With HSE12s, we obtain for a nanosheet of BaPb2C2O6F2 (R-3m) (2 layers) an electron affinity χ of 1.05 eV.
Calculations on the (11-20) face of FrNbF6 (R-3) (8.1 Å film) with HSE06 yield an electron affinity χ of 3.51 eV.
Calculations on the (010) face of ordered Hg0.5Zn0.5Se (Cm) (10.3 Å film) with r2SCAN+rVV10 yield an electron affinity χ of 4.54 eV.
With HSE06, we obtain for the (010) surface of YMoN3 (Pmc21) (11.8 Å film) an electron affinity χ of 3.53 eV.
With r²SCAN, we obtain for the (100) face of Y2MnAsO8 (I-4m2) (10.6 Å film) an electron affinity χ of 5.16 eV.
With LDA, we obtain for the (010) face of Pb3TeO4I2 (Amm2) (11.4 Å film) an electron affinity χ of 4.60 eV.
Calculations on the (110) surface of SnSi2Ge3 (C2/m) (7.9 Å film, hydrogen-capped) with SCAN+rVV10 yield an electron affinity χ of 3.54 eV.
Calculations on a nanosheet of Ca2CdI6 (C2/m) (2 layers) with r2SCAN+D3(BJ)-ATM yield an electron affinity χ of 3.69 eV.
Calculations on the (11-20) face of Ra2AsI (R-3m) (4.9 Å film) with r2SCAN+D3(BJ)-ATM yield an electron affinity χ of 1.66 eV.
With HSEsol, we obtain for the (100) face of Sr3AsSb (Pmmn) (4.7 Å film) an electron affinity χ of 2.52 eV.
With N12, we obtain for a nanosheet of Bi2Sb4Se4Te5 (Cm) (2 layers) (remark: doubtful) an electron affinity χ of 4.28 eV.
With HSEsol, we obtain for the (110) face of MgSnBi2 (I-42d) (11.9 Å film) an electron affinity χ of 4.21 eV.
With HISS, we obtain for the (100) face of Cs2CaI4 (I4/mmm) (15.1 Å film) an electron affinity χ of 1.53 eV.
With r²SCAN, we obtain for the (001) face of scheelite-type erbium vanadate (8.3 Å film) an electron affinity χ of 4.85 eV.
With r²SCAN, we obtain for the (10-10) face of CoAlF6 (R-3) (4.3 Å film) (remark: doubtful: the cells may differ in a second way, such as a distortion that only some of them made, so their differences needn't come from the stated change) an electron affinity χ of 8.56 eV.
With HSE06, we obtain for the (001) face of sodium monophosphide (P212121) (10.0 Å film) an electron affinity χ of 1.22 eV.